1. HfZrVN2 (R3m, No. 160): DFT-HSE06 DOS near E_F (about ±0.2 eV) 0.349 states/eV per atom
2. Ti2Mo2CN (Imm2, No. 44): r2SCAN+SOC DOS near E_F (about ±0.2 eV) 0.699 states/eV per atom
3. Sn3SSe3Te2 (P3m1, No. 156), constrained to the Zr3SSe3Te2 lattice: r2SCAN+D3(BJ) DOS near E_F (about ±0.2 eV) 0.220 states/eV per atom
4. SnGe (C2/m, No. 12): DFT-PBEsol DOS near E_F (about ±0.2 eV) 0.045 states/eV per atom